Calculated properties

elementary step Si(CH3)(OC(CF3)(CHC(CF3)(O)))* → SiOC(CF3)(CHC(CF3)(O))* + CH3* over Ru(0001) by r2SCAN+rVV10//rev-vdW-DF2 (remark: the same calculation in rev-vdW-DF2 missed its lab check) => forward activation barrier from the adsorbed reactant 1.10 eV